Calculated properties

orthorhombic GeSe, Nb atom occupying a Ge lattice site, 12.5% Nb by rVV10 (remark: doubtful: the moment doesn't fit the electron count, so bands are partly filled on this k-mesh) -> net spin magnetisation per cell 0.626 μB, maximum site-projected spin moment 0.397 μB
Cs3TaO4 [I-42m], (100) surface, 6.1 Å film by PBEsol -> E_vac − E_CBM 0.92 eV